[PBEsol + Landauer transport] substitutional Mo on Al sites at the Σ3 (111)[1-10] STGB in CsCl-structured NiAl, 1.76 at/nm² of solute (remark: the same calculation in r2SCAN missed its lab check on pure metals' clean boundaries; may not be converged): impurity-induced excess boundary resistance (resistance × area) = 0.629 fΩ m², resistance-area product = 1.31 fΩ m², average probability of electron reflection = 58.6 %, ballistic Landauer conductance per unit area = 0.4483 ×10¹⁵ S/m²
[PBEsol + SOC + Landauer transport] C-doped Σ3 (110) twist grain boundary of bcc W, interstitial site, solute coverage 2.35 atoms/nm² (remark: the same calculation in r2SCAN missed its lab check on pure metals' clean boundaries; the functionals differ widely on the added resistance; may not be converged): impurity-induced excess boundary resistance (resistance × area) = -0.12 fΩ m², resistance-area product = 1.53 fΩ m², average probability of electron reflection = 53.4 %, ballistic Landauer conductance per unit area = 0.3497 ×10¹⁵ S/m²